Computed values

formula & system & theory & remark & result \\
\hline
amorphous In-Ga-Zn oxide (In:Ga:Zn = 2:1:2) & O atom (bonded to 1 In, 1 Ga and 1 Zn; 3.07 Å from the defect) at interstitial H (charge -1; as a hydroxyl; nearest metals Zn at 2.4 Å, In at 2.5 Å, Zn at 2.6 Å, Zn at 3.0 Å and In at 3.0 Å) & r²SCAN & such values missed their lab check; a learned potential made the glass; it may ionize in a larger cell; metals trap two of the electrons, and in HSE06 such forms are almost never as stable as charge +1; includes a lasting rearrangement of the glass & ¹⁷O quadrupolar coupling constant C_Q -3.64 MHz; EFG asymmetry parameter η 0.87 \\
amorphous In-Ga oxide (In:Ga = 3:1) & O atom (bonded to 4 In; 3.11 Å from the defect) at interstitial H (charge -1; as H on metal; nearest metals In at 1.8 Å, In at 2.1 Å, In at 2.3 Å, In at 2.8 Å and In at 3.5 Å) & HSE06 on r2SCAN geometries & such values missed their lab check; a learned potential made the glass; usually not the lowest form at this charge & ¹⁷O quadrupolar coupling constant C_Q 2.67 MHz \\
amorphous oxide of In and Ga in the atomic ratio 2:1 & O atom (bonded to 1 In and 3 Ga; 3.63 Å from the defect) at an O vacancy (charge 0; the missing O was bonded to 1 In and 2 Ga; nearest metals In at 1.8 Å, Ga at 1.8 Å, Ga at 2.7 Å, Ga at 3.0 Å and In at 3.6 Å) & r²SCAN & such values missed their lab check; a learned potential made the glass; the structure isn't a minimum in HSE06; it may ionize in a larger cell & ¹⁷O quadrupolar coupling constant C_Q 4.08 MHz; EFG asymmetry parameter η 0.56 \\
amorphous oxide of In and Ga in the atomic ratio 1:2 & O atom (bonded to 3 Ga; to 1 In and 2 Ga without the defect; 2.97 Å from the defect) at an O vacancy holding one H (charge +1; as H on metal; the missing O was bonded to 3 Ga; nearest metals Ga at 1.7 Å, Ga at 1.9 Å, Ga at 2.2 Å, In at 3.2 Å and Ga at 3.7 Å) & HSE06 on r2SCAN geometries & such values missed their lab check; a learned potential made the glass; includes a lasting rearrangement of the glass & ¹⁷O quadrupolar coupling constant C_Q 4.79 MHz \\